Simulation summary

[HSE06 ΔSCF on r2SCAN+rVV10 geometries] bare TiO2 anatase (101) surface, surface Ti atom (bonded to 5 O, and to N of the adsorbate; 0.3 Å below the adsorbate-free surface's top heavy atom) beside the adsorbed product of the step Ta(NMe2)5 → Ta(NMe2)4* + NMe2*, coverage 0.86 per nm² (remark: its lab check passed, but had no case like this; its calibration, in a metal, may not carry over; the product may have lower forms; less sure, as electrons probably drifted into a level that the hole pulls down; less sure for a transition metal in a compound): core-level Ti 2p3/2 binding energy (from the vacuum level of the adsorbate-free surface, calibrated to one measured line) = 462.84 eV